With r2SCAN with the gap of HSE06, with independent particles, we obtain for Be2AlPSe2 (P6_3mc) a highest principal refractive index at 450 nm of 2.75.